First-principles data

- AgFeGa4Se8 (space group C2, No. 5), point defect Fe_{i}⁰, 28-atom cell, from the pure elements: r2SCAN (remark: doubtful: it includes the strain energy of another functional's geometry) formation energy -0.7 eV